1. chalcopyrite ZnSiN$_2$: G0W0 with spin-orbit coupling calculated E$_{gap}$ 5.1 eV
2. SrMg$_2$(PO$_4$)$_2$ [P$\bar{3}$]: Boltzmann equation in r2SCAN Wigner coherence term as a fraction of the total lattice thermal conductivity at 300 K (r2SCAN, Boltzmann transport) 20.12 %, ratio of maximum to minimum directional lattice thermal conductivity at 300 K from the Boltzmann transport equation with the r2SCAN functional 1.12, worst-direction phonon thermal conductivity k$_{ph}$ at 300 K (Boltzmann transport, r2SCAN) 1.74 W m-1 K-1, average phonon linewidth-to-frequency ratio at 300 K from the Boltzmann transport equation with r2SCAN 4.00 %, κ$_l$,avg at T = 300 K (r²SCAN) 1.9 W m-1 K-1
3. CdZnSe$_2$ [P$\bar{4}$m2], temperature: 300: Boltzmann equation in PET-MAD, on a structure that the potential relaxed and DFT didn't fractional contribution of the wave-like channel to κ$_{ph}$ at T = 300 K from the BTE using a machine-learning potential (MLP) 0.91 %, relative contribution of four-phonon processes to the scattering of heat-carrying modes at 300 K, from the Boltzmann transport equation with a machine-learned potential 16.4 %, phonon MFP at 50% of cumulative κ$_L$ at 300 K from the Boltzmann transport equation with an MLIP 109.6 nm, a-axis lattice thermal conductivity at 300 K (BTE, machine-learned potential) 8.05 W m-1 K-1, MLIP-BTE κ$_l$ ∥ b at 300 K 8.05 W m-1 K-1, lattice contribution to the c-axis thermal conductivity at 300 K from Boltzmann transport theory with a machine learning potential (MLP) 6.99 W m-1 K-1
4. Sr$_6$Ni$_5$O$_{15}$ [P321]: r2SCAN+U (remark: the magnetic order is undecided) highest magnetic moment on any atom 1.69 μB, J$_s$ 0.07 T, E(lowest non-FM order) − E(FM) 0.0 meV per magnetic atom
5. V$_2$O$_3$(SeO$_3$)$_2$ [P2$_1$/c]: r2SCAN meta-GGA bulk modulus 45 GPa
6. HgBeTe2 [I-42d]: r2SCAN meta-GGA formation enthalpy -0.3 eV per atom
7. Ba$_3$CaMg$_5$Bi$_6$ [P31m], wavelength: 980, thickness: 1000, diameter: 20, bias: 1, gap: HSE06, bands: hse06: a photodiode's simulation (drift-diffusion, with HSE06's gap and carriers and r2SCAN's spectrum) PD bandwidth 19.51 GHz, photodiode quantum efficiency (QE) at 980 nm 95 %, bandwidth-efficiency product (BEP) 18.46 GHz, saturation photocurrent density 1619.3 A/cm²
8. CoAl5Te3O18 [Cmm2], temperature: 300: HSE06 hybrid DFT highest principal lattice thermal conductivity at 300 K from the Peierls–Boltzmann equation with the HSE06 hybrid functional 29.87 W m-1 K-1, average isotopically pure lattice thermal conductivity at 300 K (BTE, HSE06) 30.10 W m-1 K-1, proportion of heat-carrying phonon scattering due to 4-phonon interactions at 300 K (Peierls-Boltzmann equation, HSE06 hybrid functional) 1.8 %, phonon mean free path at 50% cumulative lattice thermal conductivity at 300 K (BTE, HSE06) 115.3 nm, a-axis lattice thermal conductivity at 300 K (BTE, HSE06) 29.81 W m-1 K-1, lattice contribution to the thermal conductivity along b at 300 K (Boltzmann transport, HSE06 hybrid functional) 27.92 W m-1 K-1
9. C$_4$H$_{11}$NBr$_2$ [Pnma]: HSE06 hybrid DFT calculated E$_g$ (direct) 5.51 eV
10. TiSiSe [P4/nmm]: r2SCAN+rVV10 cell volume per atom 16 Å³ per atom
11. LiCu$_2$Si [Fm$\bar{3}$m], wavelength: 633, thickness: 10: DFT (PBEsol) 633 nm reflectivity contrast between light polarizations 0 points, red-green coordinate a* minus yellow-blue coordinate b* 26
12. MgZnNbO$_2$F$_3$ [Pmn2$_1$]: r2SCAN meta-GGA magnetic moment per atom 0.0 μ_B/atom